Simulation summary

| Compound | Case | Functional | Remark | Enthalpy relative to the separated reactants at 298 K [kJ/mol] |
|---|---|---|---|---|
| product complex of the gas-phase ligand exchange Cu(dmap)2 + SiH(CH3)3 → CuH(dmap) + Si(CH3)3(OCH(CH2N(CH3)2)(CH3)) | doublet; dmap: 1-dimethylamino-2-propoxide | r2SCAN-D4//ωB97X-D3(BJ) | not checked against measurements | -45.8 |
| encounter complex of RhH(PF3)3 and N2H4 en route to the oxidative-addition product RhH(NH2)2(PF3)3 in the gas phase | singlet | ωB97M-V//ωB97X-D3(BJ) | not checked against measurements | -75.1 |
| reactant complex of the gas-phase ligand exchange Pt(acac)2 + Al(CH3)2Cl → Pt(acac)Cl + Al(acac)(CH3)2 | singlet; acac: acetylacetonate | r2SCAN-D4//ωB97X-D3(BJ) | not checked against measurements | -77.8 |
| product-side complex on the gas-phase ligand-exchange pathway from WO2(CH3)Cl + Al(CH3)3 to WO2(CH3)2 + Al(CH3)2Cl | singlet | ωB97M-V//ωB97X-D3(BJ) | not checked against measurements | -173.7 |
| product-side complex on the gas-phase ligand-exchange pathway from Al(C2H5)F2 + Zn(C2H5)2 to Al(C2H5)2F + Zn(C2H5)F | singlet | PW6B95-D3(BJ)//ωB97X-D3(BJ) | not checked against measurements | -97.5 |
| reactant complex of the gas-phase oxidative addition Ru(C2H5)Cp(CO) + HF → RuH(C2H5)CpF(CO) | singlet | r2SCAN-D4//ωB97X-D3(BJ) | not checked against measurements | -37.1 |
| the product complex of the gas-phase protolysis GeCl2(NH2)2 + NH3 → GeCl(NH2)3 + HCl | singlet | ωB97M-V//ωB97X-D3(BJ) | not checked against measurements | 23.5 |
| reactant complex of the gas-phase oxidative addition NbCp(CO)3 + CH3CH2I → Nb(C2H5)CpI(CO)3 | singlet | PBE0-D3(BJ)//ωB97X-D3(BJ) | not checked against measurements | -110.5 |
| product complex of the gas-phase protolysis Ir(CH2CHCHCH2)Cp + HI → Ir(CH2CHCHCH2)I + CpH | singlet | ωB97M-V//ωB97X-D3(BJ) | not checked against measurements | -59.5 |
| product complex of the gas-phase abstraction Ti(N(CH3)2)2Cl2 + OH → Ti(CH3NCH2)(N(CH3)2)Cl2 + H2O | doublet | r2SCAN-D4//ωB97X-D3(BJ) | not checked against measurements | -198.0 |
| reactant complex of the gas-phase protolysis Pt(CH3)CpF2 + HF → PtCpF3 + CH4 | singlet | PBE0-D3(BJ)//ωB97X-D3(BJ) | not checked against measurements | -65.3 |
| product complex of the gas-phase ligand exchange VOCl3 + Al(N(CH3)2)3 → VO(N(CH3)2)Cl2 + Al(N(CH3)2)2Cl | singlet | PW6B95-D3(BJ)//ωB97X-D3(BJ) | not checked against measurements | -220.5 |
| the reactant complex of the gas-phase protolysis Mo((CH3)3CN)2Cl2 + CH3OH → Mo((CH3)3CN)2(CH3O)Cl + HCl | singlet | PBE0-D3(BJ)//ωB97X-D3(BJ) | not checked against measurements | -44.6 |
| intermediate in the gas-phase exchange of ligands between Mo(CH3)2Cl2 and Al(CH3)3 to give Mo(CH3)3Cl and Al(CH3)2Cl | triplet, with both the old and the new bonds | r2SCAN-D4//ωB97X-D3(BJ) | not checked against measurements | -75.5 |
| product-side complex on the gas-phase ligand-exchange pathway from Hf(CH3)I3 + Al(CH3)3 to Hf(CH3)2I2 + Al(CH3)2I | singlet | PBE0-D3(BJ)//ωB97X-D3(BJ) | not checked against measurements | -62.0 |
| product complex of the gas-phase protolysis Hf(N(CH3)2)3Cp + HCl → Hf(N(CH3)2)2CpCl + HN(CH3)2 | singlet | r2SCAN-D4//ωB97X-D3(BJ) | not checked against measurements | -150.6 |
| the reactant complex of the gas-phase reaction Mo(MeCp)(CO)(NO) + Si(OH)(CH3)(OSiH3)2 → MoH(OSi(CH3)(OSiH3)2)(MeCp)(CO)(NO) | singlet; second reactant: a molecular model of a silanol beside a methyl; surface modeled: a low-k organosilicate | ωB97M-V//ωB97X-D3(BJ) | not checked against measurements | -174.1 |
| entrance-channel complex of the gas-phase abstraction Zr(N(CH3)2)4 + OH ⟶ Zr(CH3NCH2)(N(CH3)2)3 + H2O | doublet | PBE0-D3(BJ)//ωB97X-D3(BJ) | not checked against measurements | -231.1 |
| encounter complex for gas-phase conversion of Nb(CH3O)5 and Zn(C2H5)2 into Nb(C2H5)(CH3O)4 and Zn(C2H5)(CH3O) by ligand exchange | singlet | PW6B95-D3(BJ)//ωB97X-D3(BJ) | not checked against measurements | -46.8 |
| the reactant complex of the gas-phase ligand exchange WH(CH3)5 + AlH3 → WH2(CH3)4 + AlH2(CH3) | singlet | PW6B95-D3(BJ)//ωB97X-D3(BJ) | not checked against measurements | -140.9 |
| the reactant complex of the gas-phase protolysis RhF6 + HCOOH → Rh(HCOO)F5 + HF | quartet | ωB97M-V//ωB97X-D3(BJ) | not checked against measurements | -100.5 |
| encounter complex for gas-phase conversion of WH(CH3)5 and BH3 into WH2(CH3)4 and BH2CH3 by ligand exchange | singlet | ωB97M-V//ωB97X-D3(BJ) | not checked against measurements | -116.4 |
| the product complex of the gas-phase protolysis Nb((CH3)3CN)(N(CH3)2)3 + CH3OH → Nb((CH3)3CN)(N(CH3)2)2(CH3O) + HN(CH3)2 | singlet | ωB97M-V//ωB97X-D3(BJ) | not checked against measurements | -107.8 |
| reactant complex of the gas-phase abstraction Ru(cymene)(tmm) + F → Ru(cyclo[C(CH(CH3)2)CHCHC(CH2)CHCH])(tmm) + HF | doublet; cymene: p-cymene, tmm: trimethylenemethane | r2SCAN-D4//ωB97X-D3(BJ) | not checked against measurements | -237.7 |